Simulation summary

crystal	case	theory	remark	unrelaxed binding energy of F (cost of removal as a neutral atom, all atoms fixed) [eV]
H-terminated Si(100)-(2×1) (one H per dimer atom) after addition of 1.7 HF per nm²	recoil ejection of F from the surface, F coordinated to 1 Si of the surface, topmost atom 0.13 Å higher, F kicked straight out along the normal, lateral cell area 1.18 nm², 0 K	HSE06 on r2SCAN geometries	the same calculation in r2SCAN missed its lab check on differences between elements' cohesive energies	6.16